hybrid DFT (HSE06) predicts that orthorhombic AgTaP4O13 (P2_12_12_1, #19) has a calculated band gap of 3.7 eV.

DFT (r2SCAN) gives tetragonal RhRu2Ti3 (P4/mmm, #123) a reflectance (450 nm) of 59 %, a reflectance (550 nm) of 54 %, a reflectance (633 nm) of 54 % and a reflectance (650 nm) of 54 %.

DFT (r2SCAN) gives tetragonal AlPd5Mn (P4/mmm, #123) a bulk modulus of 149 GPa.

DFT (r2SCAN) predicts that tetragonal Ag8Cu4Sr (I4/mmm, #139) has a mean Bader charge (Sr) of 1.41 e, a mean Bader charge (Cu) of -0.01 e and a mean Bader charge (Ag) of -0.17 e.

r²SCAN+rVV10 shifted to the HSE06 gap predicts that cotunnite (lead chloride) has an onset of direct absorption at 1 per μm of 4.97 eV, a calculated onset above band gap of 0.16 eV, an onset of direct absorption at 10 per μm of 5.07 eV, a direct absorption at 589 nm of 0.00 per μm and an efficiency of an ideal solar cell 0.5 μm thick by direct absorption of 0.0 %.

DFT (r2SCAN) gives tetragonal AuIr2B2 (I4/mmm, #139) a colour CIELAB (L*) of 83, a colour CIELAB (a*) of -2, a colour CIELAB (b*) of 2 and a colour CIELAB (C*) of 3.

r²SCAN+U gives CeSmO2Cl2 (P4mm) (remark: 4f levels left out) an energy above hull of 4 meV/atom, a density of 5.89 g/cm³ and a net moment without the 4f moments of Sm of 1 μB per formula unit.

DFT (r2SCAN) predicts that monoclinic In2AgBa2 (C2/m, #12) has a colour CIELAB (L*) of 73, a colour CIELAB (a*) of 5, a colour CIELAB (b*) of 0.00 and a colour CIELAB (C*) of 5.

DFT (r2SCAN) gives monoclinic Ga8PtPd2 (C2/m, #12) an interband ε2 (3 eV) of 15 and an interband ε2 (5 eV) of 8.1.

DFT (r2SCAN) gives Sn4(PO4)3 (R3c) a log moment slope with log volume of 0.05 and a hydrostatic bulk modulus of 12.3 GPa.

DFT (r2SCAN) gives YRh2Al (Fm-3m) a plasma frequency of 2.66 eV, a rms Fermi velocity of 5.13 ×10⁵ m/s and a resistivity times mean free path of 38.8 ×10⁻¹⁶ Ω m².

r²SCAN+U shifted to the HSE06 gap predicts that triclinic MnP3O9 (manganese(III) metaphosphate) (P-1, #2) has a refractive index at 589 nm (at 20° from b) of 1.63, a refractive index at 589 nm (at 15° from a) of 1.69 and a refractive index at 589 nm (at 32° from c) of 1.75.